Computed values

HSE06 run on interstitial C defect in the near-interface region of a SiO2/4H-SiC(1-100) stack, 5.1 Å into the amorphous SiO2 from interface 2, bonded to 1 O + 1 Si at charge +2, bonded to 1 O + 2 Si at charge -2, Fermi level at the VBM of 4H-SiC, against graphite (remark: one site in one model; includes a wider rearrangement of the stack; the defect moves or rebonds away from this site; not converged with the cell's size; not checked against measurements) finished: formation energy (charge +2) = 1.66 eV
rev-vdW-DF2 run on SiH3CH3 adsorbed on silicon-terminated CoSi2(111) with a precoverage of 3.4 ethylcyclopentadienyl per nm², cell cross-section 1.49 nm^2 (remark: this method missed its lab check on clean surfaces; the layer has a lower arrangement that the search missed; the clean surface's cell may differ in width) finished: change in adsorption energy from the clean surface (positive if weaker) = -0.04 eV
r2SCAN run on amorphous In-Ga-O with In:Ga = 2:1, Ga atom (bonded to 5 O; 3.97 Å from the defect) at interstitial H (charge +1; as a hydroxyl; nearest metals In at 2.3 Å, In at 2.5 Å, In at 2.8 Å, In at 2.8 Å and In at 2.8 Å) (remark: such values missed their lab check; a learned potential made the glass) finished: quadrupole coupling C_Q of ⁷¹Ga = -15.8 MHz, field-gradient asymmetry η = 0.39
r2SCAN+rVV10 run on P21/c monoclinic phase of HfO2 with Mg dopants on 3.12% of cation sites and Ta co-dopants on 6.25%, zero external stress, random alloy modelled by one Hf29Ta2MgO64 SQS finished: effective coordination number of O = 3.4, mean bond length of O = 2.119 Å
DD-PBE0 run on F on O's site in amorphous In-Ga-Zn oxide (In:Ga:Zn = 1:4:1), mean over sites (remark: a learned potential made the glass; not checked against measurements; a lower hop is often missed; one hop doesn't show how mobile it is) finished: lowest single-hop barrier (charge +1, F moves to another place) = 1.60 eV
r2SCAN+rVV10 run on Si2N2O with an amorphous structure, reaction Si-N + CH3OH → Si-OCH3 + H-N of one molecule with one Si-N bond, attack on Si bonded to 4 N, cleaving one typical 1.72 Å bond to N that links 3 Si, at 118° and 128° to that bond (remark: a learned potential made the glass; other bonds change too; the attacked bond doesn't fully break) finished: zero-point correction to the transition-state energy (relative to the free gas and the empty glass) = 0.07 eV, zero-point correction to the reaction energy (from the free gas and the empty glass) = 0.20 eV
HSE06 ΔSCF on r2SCAN+rVV10 geometries run on bare Si0.5Ge0.5(100), with buckled dimers (p(2×2)), surface Ge atom (bonded to 2 Si and Ge, and to Hf of the adsorbate; 0.2 Å below the adsorbate-free surface's top heavy atom) beside intact adsorbed Hf(NMe2)4, coverage 0.82 per nm² (remark: its lab check passed, but had no case like this; one random arrangement of the alloy; a 3p hole stands in for the 3d one; a bond of the surface opens) finished: core-level Ge 3d5/2 binding energy (from the vacuum level of the adsorbate-free surface, calibrated to one measured line) = 33.42 eV, core-level Ge 3d5/2 binding-energy shift (relative to the substrate's own line) = -0.52 eV
HSE06 (relaxed in HSE06) run on interstitial O2 molecule in a-GaZnO with Ga:Zn = 1:1 (remark: a learned potential made the glass; not checked against measurements, and a related check on crystals missed) finished: standard deviation over sites beside voids of the transition level (0/-2) = 0.13 eV, standard deviation over sites beside voids of the transition level (0/-1) = 0.25 eV, standard deviation over sites beside voids of the transition level (-1/-2) = 0.29 eV
r2SCAN+rVV10 run on a-Si3N4 with 4.3 NH2/nm² and 4.3 NH/nm², etch step (*N)2(*NH)Si(NH2) + HF(g) + NH3(g) → (*N)(*NH)SiF(NH2) + *NH + NH3(g) (HF breaking the Si-N back bond (to *N), with NH3 as the proton's relay), surface Si with pre-reaction bonds to N of 1.71, 1.71, 1.81 and 1.85 Å, of which the 1.81 Å one breaks, lateral cell area 1.16 nm² (remark: its edge-sharing tetrahedra may be unusually reactive; one patch of a glass that a learned potential made; one site of one small amorphous model; the surface is metastable, as it has a lower form) finished: highest occupied level of the slab (after the step, with any gaseous product gone, relative to vacuum) = -4.89 eV, lowest unoccupied level of the slab (after the step, with any gaseous product gone, relative to vacuum) = -0.92 eV, change in the cell's outward dipole (after the step, with any gaseous product gone, from the surface before the step) = -0.19 e Å
HSE06 run on rutile (TiO2), titanium-site chromium, N↑ − N↓ equivalent to 0 μB at q = +2 and 1 μB at q = +1 (remark: a lower electronic state was found; depends on the cell's size; such barriers missed their lab check, and real ones can be far lower) finished: Marcus capture barrier (electron capture at charge +2) = 0.67 eV
r2SCAN run on Cu (space group No. 225), ordered alloy formed by replacing 1 out of every 16 Cu atoms with Be, Cu15Be, no net charge, symmetry Im-3m, stretched along [110], other stresses zero finished: strain energy (at 1% tensile strain) = 0.5 meV/atom, strain energy (at 2.5% tensile strain) = 2.8 meV/atom, strain energy (at 5% tensile strain) = 9.5 meV/atom, strain energy (at 6.2% tensile strain) = 13.4 meV/atom, strain energy (at 7.5% tensile strain) = 17.3 meV/atom, strain energy (at 10% tensile strain) = 23.9 meV/atom
DLPNO-CCSD(T)/CBS//B3LYP-D4 plus ωB97M-V/SMD solvation run on aqueous cleavage of the Si-H bond in Si(SiH3)2(OH)-H (Si cluster model) by HF with H3O⁺, 3 more waters included explicitly, 1 mol dm⁻³ etchant with its components already associated, proceeds associatively (remark: this method missed its lab check; the change with temperature is unreliable) finished: log10 of the Eyring rate per bond in s⁻¹ (80 °C, 1 mol/L of preassociated etchant) = 0.5
r2SCAN+rVV10 run on bare monoclinic ZrO2(-111), reaction Zr(SCH3)2* + CH3SH(g) → Zr(SCH3)3* + H* (on O) at a top Zr atom (originally bonded to 6 O), 1.33 nm² cell (remark: not checked against measurements; a state may be metastable) finished: reaction energy of the ligand's uptake = 0.14 eV
r2SCAN+rVV10 run on Ca/W co-doped orthorhombic Pbcn HfO2 with 6.25% Ca and 6.25% W on the cation sites, zero external stress, random alloy modelled by one Hf28Ca2W2O64 SQS finished: effective coordination number of O = 2.7, mean bond length of O = 2.061 Å
PBE0-D3(BJ)//ωB97X-D3(BJ) run on gas-phase dissociation Cu(nacnac)(SMe2) → Cu(nacnac) + Me2S, nacnac: N,N'-dimethyl-2,4-pentanediiminato (remark: not checked against measurements) finished: bond dissociation energy at 0 K = 1.02 eV
r2SCAN run on wurtzite-structure GaN containing 8.33 at.% lithium and 16.7 at.% zirconium relative to total cations, zero external stress, random alloy modelled by one Ga36Zr8Li4N48 SQS (remark: not checked against measurements) finished: longitudinal sound speed along c at open circuit = 6.92 km/s
RPBE//rev-vdW-DF2 run on the reaction CH3OH* → CH2OH* + H* on Mo(110) precovered with 2.3 acac per nm², 1.75 nm² cell, acac: acetylacetonate (remark: the layer has a lower arrangement that the search missed; the barrier may be too high, as the path starts above the reactants' lowest state; the clean surface's cell may differ in width) finished: energy of the transition state less that on the clean surface, both relative to the gas = 0.66 eV
PBEsol on HSE06 geometries run on monoclinic HfO2, barium–vacancy complex (Ba_Hf–v_O), charge -3, spin 1/2, on the O site with 3 Hf at a mean 2.08 Å, about C1 symmetry, nucleus: O with 4 Hf at 2.11 to 2.41 Å, 2.41 Å from the atom with the most spin finished: isotropic ¹⁷O hyperfine coupling a = -8.52 MHz, axial ¹⁷O hyperfine coupling b (A∥ = a + 2b) = -1.31 MHz, quadrupole coupling eQVzz/h of ¹⁷O = -0.89 MHz, net spin on the atom (in its Voronoi cell) = 0.012 electrons
PBEsol on r2SCAN geometries run on cubic ZrN (space group No. 225), potassium diffusing by the vacancy mechanism, substituting for Zr, as a complex with a vacant Zr site (remark: the same calculation in r2SCAN missed its lab check) finished: activation energy of diffusion at a fixed vacancy concentration = 4.19 eV
r2SCAN on PBEsol geometries run on Au (space group Fm-3m), Re on Au's site at the 1/2⟨110⟩ 60° dislocation, Burgers vector 1/2⟨110⟩, line along ⟨110⟩, glide plane (111), one defect per 8.7 Å of line (remark: this method missed its lab check in other metals; only the best place tried, as it's hardly bound or is repelled) finished: binding energy to the dislocation (positive if they attract) = 0.04 eV
DD-r2SCAN run on α-quartz SiO2, aluminum–hydrogen complex (Al_Si–H_i), N↑ − N↓ equivalent to 1 μB at q = -1 and 0 μB at q = -2 (remark: one charge is never the lowest (negative U); the pair isn't bound at some charges; such values missed their lab check) finished: relaxation energy (charge -1, from the geometry of charge -2) = 2.83 eV, relaxation energy (charge -2, from the geometry of charge -1) = 2.64 eV
r2SCAN with half a core hole run on a-InGaZnO (In:Ga:Zn = 2:1:2), O atom (neighbours Ga at 1.86 Å (which has 4 O), Zn at 2.00 Å (4 O), In at 2.19 Å (5 O), In at 2.57 Å (4 O); 2.23 Å from the defect) at an O vacancy (charge 0; the missing O was bonded to 2 In and 1 Ga; nearest metals In at 1.5 Å, In at 2.0 Å, Ga at 2.1 Å, Ga at 3.2 Å and Zn at 3.4 Å), broadened by 1 eV, energy scale aligned to the experimental peak of ZnO (remark: such values missed their lab check; a learned potential made the glass) finished: onset of the O K-edge absorption (where the cross-section reaches 0.25 Mb) = 531.63 eV, centroid of the O K-edge absorption (over 528 to 548 eV) = 538.56 eV, peak energy of the O K-edge absorption (1st of 3 peaks) = 533.4 eV, peak energy of the O K-edge absorption (2nd of 3 peaks) = 535.8 eV, peak energy of the O K-edge absorption (3rd of 3 peaks) = 541.9 eV
HSE06 on r2SCAN geometries run on heavily tantalum-doped β-Ga2O3 (C2/m) with dopants occupying 8.33% of the gallium sites (3.2×10²¹ atoms/cm³), periodic neutral impurity centers of C_1h symmetry, 6 O in the first coordination shell, pristine r2SCAN lattice vectors, non-SOC calculation (remark: not checked against measurements; unreliable, as the coarse k-mesh may polarize the carriers falsely; dopant states pin the Fermi level, so the carrier count is an estimate) finished: spin splitting of the valence band edge (minority minus majority) = 0.005 eV, spin splitting of the conduction band edge (minority minus majority) = -0.110 eV
r2SCAN+rVV10 run on cation–anion codoped Pca2₁ Hf0.5Zr0.5O2 (Al on 3.12% of cation sites, H on 1.56% of anion sites), zero external stress, single Zr16Hf15AlO63H SQS cell, concerted ferroelectric switching via tetragonal geometry finished: mean travel of the anions relative to the cations = 0.549 Å, effective charge of an anion over its travel = -1.95 e